At the PET-OMAD-S (machine-learned potential) level, Zr$_{2}$Ir$_{4}$SnSi (space group Amm2) (1 + 1 superlattice) shows an elastic Debye temperature θ$_{D}$ of 251.0 K.
According to MACE-MPA-0 (machine-learned potential), TaTiCo$_{6}$ (space group I4mm) (1 + 1 superlattice) has an elastic Debye temperature θ$_{D}$ of 414.7 K.
At the WC level, ordered Si$_{0.5}$Sn$_{0.25}$Ge$_{0.25}$ (space group P$\bar{4}$m2) (1 + 1 superlattice) shows an elastic Debye temperature θ$_{D}$ of 372.0 K.
According to DFT (PBEsol), NbVC$_{2}$ (space group P4/mmm) (1 + 1 superlattice) has an elastic Debye temperature θ$_{D}$ of 848.5 K.
According to SevenNet-0 (machine-learned potential), TaAgCu2 (space group I4/mmm) has an elastic Debye temperature θ$_{D}$ of 290.6 K.
At the r2SCAN meta-GGA level, Mn$_{5}$Fe (space group Cmmm) (remark: doubtful) shows an elastic Debye temperature θ$_{D}$ of 463.8 K.
According to DFT (PBEsol), LiSeAsS (space group Pm) has an elastic Debye temperature θ$_{D}$ of 292.3 K and an optical transition energy (median) of 1.380 eV.
According to PET-OMat-S (machine-learned potential), FeRuN$_{4}$ (space group P2/m) (1 + 1 superlattice) has an elastic Debye temperature θ$_{D}$ of 829.3 K.
According to CHGNet 0.3.0 (machine-learned potential), Sn2MoWO8 (space group Imm2) (1 + 1 superlattice) has an elastic Debye temperature θ$_{D}$ of 367.0 K.
At the MACE-MPA-0 (machine-learned potential) level, HfZrNi$_{2}$Si$_{2}$Ge$_{2}$ (space group Pmm2) (1 + 1 superlattice) shows an elastic Debye temperature θ$_{D}$ of 418.6 K.
At the PET-MAD-S 1.6 (machine-learned potential) level, HfZrCu$_{2}$SnSiP$_{2}$ (space group Pmm2) (1 + 1 superlattice) shows an elastic Debye temperature θ$_{D}$ of 405.1 K.
At the PET-MAD-S 1.6 (machine-learned potential) level, MoPtSi (space group Pnma) shows an elastic Debye temperature θ$_{D}$ of 359.8 K.